compound & space group & case & method & remark & result \\
\hline
InP (F-43m) with Sb on 6.25% of the P sites (1.2×10²¹ cm⁻³) & - & periodic array of neutral dopants, at the undoped r2SCAN+rVV10 lattice, no spin-orbit coupling & r²SCAN & not checked against measurements & band velocity relative to the undoped band's (corrected for the array's band folding, conduction band, at the level that one electron per dopant would reach) 1.01; spectral weight kept by the unfolded band (conduction band, at the level that one electron per dopant would reach) 90 %; share of the band on Sb (conduction band, at the level that one electron per dopant would reach) 1.4 %; share of the band on the replaced atom before doping (conduction band, at the level that one electron per dopant would reach) 2.6 % \\
uncoated RuAl(110) substrate & - & ordered monolayer of the amine C12H27N (R-NH2 → RNH2*, R = dodecyl), areal density 3.99 nm⁻², 1-molecule supercell & r2SCAN+rVV10 on rev-vdW-DF2 geometries & this kind of calculation missed its lab check; r2SCAN+rVV10's magnetism here may be an artefact; such changes were mostly too negative & change in work function on coating -2.68 eV \\
gaseous MeOH & - & name: methanol & G0W0@ωB97X-D3(BJ)//ωB97X-D3(BJ) & - & binding energy of occupied level 1 (counted from the highest, with levels of like energy grouped) 11.2 eV; binding energy of occupied level 2 (counted from the highest, with levels of like energy grouped) 12.9 eV; binding energy of occupied level 3 (counted from the highest, with levels of like energy grouped) 15.3 eV; binding energy of occupied level 4 (counted from the highest, with levels of like energy grouped) 15.8 eV; binding energy of occupied level 5 (counted from the highest, with levels of like energy grouped) 17.8 eV \\
4H-SiC & - & scandium–hydrogen defect pair (Sc_{Si}–Hᵢ), Si site with quasi-cubic stacking, spin magnetic moments of 1 μB in the -1 charge state and 0 μB in the -2 charge state, with the -1 state in a metastable atomic configuration & DD-r2SCAN & one charge is never the lowest (negative U); such values missed their lab check & relaxation energy (charge -1, from the geometry of charge -2) 0.44 eV; Huang Rhys factor (charge -1, from the geometry of charge -2) 8.8; effective phonon energy (charge -1, along the -1/-2 configuration coordinate) 44 meV; relaxation energy (charge -2, from the geometry of charge -1) 0.72 eV; Huang Rhys factor (charge -2, from the geometry of charge -1) 12; effective phonon energy (charge -2, along the -1/-2 configuration coordinate) 58 meV \\
C2H4 adsorbed on hydroxylated β-Ga2O3(010), with 5.8 terminal OH and 5.8 bridging OH per nm² & - & coverage 0.73 per nm², intact & RPBE-D3//r2SCAN+rVV10 & not checked against measurements & adsorption energy (negative if bound) -0.41 eV \\
wurtzite CdSe (P63mc) with Cl on 2.78% of the Se sites (4.9×10²⁰ cm⁻³) & - & periodic array of neutral dopants, at the undoped r2SCAN+rVV10 lattice, no spin-orbit coupling & r²SCAN & the same calculation in HSE06 missed its lab check & calculated change in the band gap (undoped host with as many electrons in jellium) -0.014 eV; rise of the absorption edge (undoped host with as many electrons in jellium) 1.230 eV; optical effective mass (undoped host with as many electrons in jellium) 0.332 m_e; unscreened plasma energy (undoped host with as many electrons in jellium) 1.42 eV \\
Si3N4 & - & recoiling N atom, β-Si3N4 structure, on a threefold axis, bonded to 3 Si, 182-atom cell at 0 K, kicked about 3° off [-1010], 50° from pointing at a bonded neighbour, on a line that passes 1.3 Å from the Si atom 1.1 Å ahead, one trajectory after a recoil of 14.3 eV & r2SCAN molecular dynamics & may depend on what counts as a vacant site & number of vacant N sites left 0.00; number of vacant Si sites left 0.00 \\
reaction 2 Co(tmeda)Cl2(g) + SiCl4(g) + 4 H2(g) → Co2Si(s) + 2 tmeda(g) + 8 HCl(g) & - & tmeda: tetramethylethylenediamine & r2SCAN+rVV10//rev-vdW-DF2 & this method missed its lab check, putting depositions too far uphill & electronic reaction energy 5.05 eV; reaction free energy with each gas at 1 bar (200 °C) 2.72 eV; reaction free energy with each gas at 1 bar (300 °C) 2.27 eV; reaction free energy with each gas at 1 bar (400 °C) 1.82 eV \\
a free-standing (110) film of 10 cation layers cut from rock salt (Fm-3m) AlN & - & 2×2 cell, with 5 H2O taken up on each face per 46 Å² cell & PBEsol on r2SCAN+rVV10 geometries & not checked against measurements & energy relative to the bulk wurtzite (P63mc) phase and free H2O at 0 K -144.0 meV per cation; energy of the crystal that it was cut from relative to the bulk wurtzite (P63mc) phase 207.2 meV per cation \\
sapphire (Al₂O₃) & - & lanthanum–zirconium defect pair (La_{Al}–Zr_{Al}), minimum-energy configuration at every charge state & HSE & not checked against measurements & lowest principal value of the elastic dipole (positive if it expands the crystal) (charge +1, Fermi level at the valence band top) 38.2 eV; middle principal value of the elastic dipole (positive if it expands the crystal) (charge +1, Fermi level at the valence band top) 50.4 eV; highest principal value of the elastic dipole (positive if it expands the crystal) (charge +1, Fermi level at the valence band top) 50.4 eV \\
ordered GeSe₀.₇₅S₀.₂₅ & P1̄ & palladium substituting for germanium (Pd_{Ge}), ordered alloy, Wyckoff site 2i with 1 S and 2 Se neighbors at an average distance of 2.53 Å, chemical potentials of the pure elements & r2SCAN+rVV10 with HSE06 band edges & not checked against measurements & formation energy with Fermi level in mid gap 0.48 eV; most stable charge with Fermi level in mid gap -2 e \\
amorphous Ga-Zn oxide (Ga:Zn = 5:1) & - & Ga atom (bonded to 5 O; 3.04 Å from the defect) at an O vacancy holding two H (charge +2; as one H on metal and a hydroxyl; the missing O was bonded to 3 Ga; nearest metals Ga at 1.6 Å, Ga at 2.6 Å, Ga at 3.0 Å, Ga at 3.3 Å and Ga at 3.3 Å) & HSE06 on r2SCAN geometries & such values missed their lab check; a learned potential made the glass & quadrupole coupling C_Q of ⁷¹Ga -16.1 MHz \\
w-AlN(0001) capacitor (Pt(111) electrodes, shorted, V = 0) & - & 8 cation planes thick, fcc Pt strained to fit the film, abrupt single-domain model, with 2/3 N added for each outermost cation at its top interface, polarized toward the top interface & LDA on r2SCAN+rVV10 geometries & not checked against measurements; an electrode reconstructed; an electrode reconstructed in the reference capacitor; includes any change in the interface's reconstruction & energy change from the stoichiometric interface (relative to N2 at 0 K, uncorrected) 0.63 eV per N added \\
wurtzite GaN & - & boron–nitrogen defect pair (B_{Ga}–Nᵢ), charge +3, atom: B with 3 N at 1.45 to 1.47 Å, part of the defect & r2SCAN ΔSCF & such values missed their lab check, which had only other elements & core-level B 1s binding-energy shift (relative to B on Ga's site at charge 0) 0.91 eV; initial-state part of the B 1s shift (relative to B on Ga's site at charge 0) 0.85 eV; final-state (screening) part of the B 1s shift (relative to B on Ga's site at charge 0) 0.06 eV \\
bare NiAl(110) & - & ordered monolayer of the sulfonic acid C6H6O3S (R-SO3H → RSO3* + ½ H2, R = phenyl), 4.33 molecules per nm², 2 per cell & r2SCAN+rVV10 on rev-vdW-DF2 geometries & this kind of calculation missed its lab check; such changes were mostly too negative & change in work function on coating -2.87 eV \\
Mo((CH₃)₃CN)2(N(CH₃)₂)2* → Mo((CH₃)₃CN)2(N(CH₃)₂)* + N(CH₃)₂* on Mo(110) with 5.7 CH₃/nm² preadsorbed & - & lateral cell area: 1.75 nm² & harmonic transition-state theory on optB88-vdW//rev-vdW-DF2 & the same calculation in rev-vdW-DF2 missed its lab check on clean surfaces' barriers; the saddle has no imaginary mode on a rigid slab; getting through the layer probably has a higher barrier; may be too fast, as any rise to the separated fragments isn't counted & log10 of the forward rate constant in s⁻¹ (200 °C) -0.3; log10 of the forward rate constant in s⁻¹ (300 °C) 0.7; log10 of the forward rate constant in s⁻¹ (400 °C) 1.4; log10 of the reaction probability per collision from the gas (300 °C, if the layer doesn't block it) -8.9 \\
Fe adatom on Nb(110) & - & - & r2SCAN+rVV10 & functionals disagree on its spin & distance to the nearest Nb atom (at its lowest site) 2.48 Å; height above the clean surface's outermost atom (at its lowest site) 1.77 Å; Bader charge (at its lowest site) -0.36 e; magnitude of its Hirshfeld spin moment (at its lowest site) 2.80 μB \\
BN & F4̄3m & beryllium–vacancy defect pair (Be_{B}–v_{N}), charge +1, spin 1/2, about C3v symmetry, nucleus: B with 4 N at 1.55 to 1.57 Å, 2.57 Å from the atom with the most spin, mean of 3 alike, the higher in isotropic coupling's size of 2 such & HSE & in a test radical the isotropic part was over 25% off the all-electron value & isotropic ¹¹B hyperfine coupling a 3.29 MHz; axial ¹¹B hyperfine coupling b (A∥ = a + 2b) 0.73 MHz \\
amorphous oxide with a metal composition of In:Ga:Zn = 3:1:1 & - & H atom (neighbours Zn at 1.75 Å (which has 3 O), In at 1.83 Å (4 O); nearest O at 2.50 and 2.54 Å) at an O vacancy holding two H (charge 0; as two H on metals; the missing O was bonded to 4 In; nearest metals In at 2.1 Å, In at 2.2 Å, In at 2.4 Å, In at 2.6 Å and In at 3.8 Å) & r²SCAN & such values missed their lab check, which had only other elements; a learned potential made the glass; the structure isn't a minimum in HSE06 & quadrupole coupling C_Q of ²H 0.060 MHz; field-gradient asymmetry η 0.20 \\
a-Al₂O₃/a-SiO₂ stack & - & O atom (bonded to 2 Si at 1.59 to 1.62 Å with an angle of 143°; 3.4 Å from the defect's centre; 1.0 Å into the amorphous SiO2 from the interface) at interstitial H (charge +1; 2.3 Å into the amorphous SiO2 from the interface) in a stack & PBEsol ΔSCF on HSE06 geometries & atoms' shifts narrowly missed their lab check; one small model of the interface; includes a wider rearrangement of the stack & core-level O 1s binding-energy shift (relative to the same atom without the defect) 0.41 eV; initial-state part of the O 1s shift (relative to the same atom without the defect) 0.41 eV; final-state (screening) part of the O 1s shift (relative to the same atom without the defect) 0.00 eV \\
cubic In₂O₃ & - & gallium–nitrogen defect pair (Ga_{In}–N_{O}), charge 0, spin 1/2, on the In site with 6 O at a mean 2.19 Å, about C1 symmetry, nucleus: N with 1 Ga at 2.00 Å and 3 In at 2.18 to 2.49 Å, part of the defect and with the most spin & HSE & - & principal ¹⁴N hyperfine value (smallest in size) -12.0 MHz; principal ¹⁴N hyperfine value (middle in size) -12.4 MHz; principal ¹⁴N hyperfine value (largest in size) 98.9 MHz; core-polarization part of the isotropic ¹⁴N hyperfine coupling -38.6 MHz \\
amorphous oxide with a metal composition of In:Ga:Zn = 4:1:1 & - & O atom (bonded to 2 In and 1 Ga; 3.45 Å from the defect) at interstitial H (charge -1; as H on metal; nearest metals Ga at 1.6 Å, In at 2.8 Å, In at 3.1 Å, In at 3.3 Å and Ga at 3.3 Å) & HSE06 on r2SCAN geometries & such values missed their lab check; a learned potential made the glass; usually not the lowest form at this charge & quadrupole coupling C_Q of ¹⁷O 5.68 MHz \\
methanol molecule adsorbed on the clean (100) surface of TaC & - & adsorbed without dissociation, 0.78/nm² & rev-vdW-DF2 & the same calculation in r2SCAN+rVV10 missed its lab check & adsorption energy (negative if bound) -0.88 eV \\
HfN & Fm3̄m & unsupported 1.8-nm-thick nanosheet with (100) faces, made, 8 atomic layers thick, [011] transport direction, T = 300 K & PBEsol on rescaled r2SCAN geometries & not checked against measurements & ballistic conductance per width (Fermi level shifted by -0.2 eV) 23.0 G₀/nm; ballistic conductance per width (Fermi level shifted by -0.1 eV) 22.9 G₀/nm; ballistic conductance per width (Fermi level shifted by +0.1 eV) 23.1 G₀/nm; ballistic conductance per width (Fermi level shifted by +0.2 eV) 23.7 G₀/nm \\
bare monoclinic-phase ZrO₂ (1̄11) substrate & - & C atom (bonded to 2 O and C, and to O of the surface) of intact adsorbed CF3COOH, at a coverage of 0.75/nm² & r2SCAN on r2SCAN+rVV10 geometries & at best metastable, as a reacted form is lower; a bond of the surface opens & Bader charge of C (ground state) 1.74 e; Bader charge of C (with the core hole, counting its charge) 0.55 e; adsorbate's gain of Bader electrons with the core hole (which overstates the charge transfer) 0.73 \\
amorphous oxide with a metal composition of In:Ga:Zn = 1:1:2 & - & O atom (neighbours Zn at 1.83 Å (which has 3 O), Ga at 1.86 Å (4 O), Ga at 1.91 Å (4 O); 3.4 Å from the defect) at an O vacancy (charge +2; the missing O was bonded to 2 In and 2 Zn; nearest metals Zn at 1.8 Å, In at 2.3 Å, In at 2.3 Å, Zn at 2.8 Å and Ga at 3.3 Å) & LAK ΔSCF on r2SCAN geometries & not checked against measurements; a learned potential made the glass; without the cell's charged background, about 0.2 eV higher per unit of positive charge & core-level O 1s binding-energy shift (relative to its element's mean in the defect-free film) 0.60 eV \\
zinc-blende GaP & F-43m & Mg on Ga's site next to O on P's site, charge -1, spin 1/2, about Cs symmetry, nucleus: P with 4 Ga at 2.35 to 2.37 Å, 2.36 Å from the atom with the most spin, mean of 2 alike & PBEsol on HSE06 geometries & - & net spin on the atom (in its Voronoi cell) 0.061 electrons \\
orthorhombic Sb2Se3 & Pnma & B on Se's site, on the 4c site with 5 Sb neighbours at a mean 3.00 Å & r2SCAN+rVV10 with HSE06 band edges & such peaks were too low in GaN & emission peak if radiative (hole capture at charge -1) 0.36 eV \\
interstitial H in amorphous InGaZnO4 (cooled at 270 K/ps) & - & 168-atom sample no. 4, Fermi level at the conduction band minimum, against ½H2 & r²SCAN & a learned potential made the glass; the activation energy is too high, to judge by measurements & lowest formation energy plus long-range migration barrier (charge +1) 0.00 eV \\
elementary step HCN* + * → CN* + H* on Ni₂Al₃(101̄1) with Al termination & - & - & r2SCAN+rVV10//rev-vdW-DF2 & not checked against measurements & reaction energy (each species adsorbed separately) 0.53 eV \\
acetylacetone (enol) adsorbed on fluorinated hexagonal La2O3(0001), with 15.0 F per nm² & - & adsorbed without dissociation, 0.83/nm² & ωB97M-V//r2SCAN+rVV10 & not checked against measurements; one of several forms of this termination; the surface is metastable, as it has a lower form & adsorption energy (negative if bound) -1.32 eV \\
gaseous Ga2(C6H14NO)2(Me)4 (C6H14NO has SMILES CC(C)N([O-])C(C)C) & - & from the crystal with space group P-1, 1 formula unit per primitive cell, hypothetical packing copied from the Al analogue & rev-vdW-DF2 & - & dipole moment 0.63 D; lowest harmonic wavenumber 19 cm-1; mean Ga-O bond length 2.005 Å; mean Ga-C bond length 1.973 Å \\